## wurtzite AlN (P63mc), Ni on Al's site, charge -2, spin 1/2, about Cs symmetry, nucleus: Ni with 4 N at 2.06 to 2.18 Å, part of the defect and with the most spin
r2SCAN on HSE06 geometries results
remark: transition-metal guests' couplings missed their lab check; much of the isotropic part may be the PAW potential's error; the orbital term is left out, and may be large
isotropic ⁶¹Ni hyperfine coupling a: 49.8 MHz

## rutile TiO2 (P42/mnm), Ni on Ti's site, charge -1, spin 1/2, about C2h symmetry, nucleus: Ni with 6 O at 1.91 to 2.05 Å, part of the defect and with the most spin
DD-PBE0 on HSE06 geometries results
remark: transition-metal guests' couplings missed their lab check; much of the isotropic part may be the PAW potential's error; the orbital term is left out, and may be large
isotropic ⁶¹Ni hyperfine coupling a: 45.4 MHz